DFT results

formula & symmetry & case & theory & result \\
\hline
GeO & - & 2D sheet & DFT (PBE) & E$_{vac}$ − E$_{CBM}$ 3.3 eV \\
CdMnTe$_2$ & #8 & - & HSE06 hybrid DFT & largest on-site spin moment 4.424 Bohr magnetons \\
MgAgAs-type LuAuSn & - & - & r2SCAN meta-GGA & shear modulus (VRH average) 48.70 GPa; aggregate Young's modulus Y (VRH) 125.0 GPa; elastic modulus C$_{11}$ 148.6 GPa; elastic modulus C$_{12}$ 70.06 GPa; elastic modulus C$_{44}$ 56.23 GPa; ν$_{VRH}$ 0.283 \\
ScSbSeTe$_2$ & #8 & - & DFT-LDA & hole eff. mass (directional harmonic avg.) 0.543 mₑ \\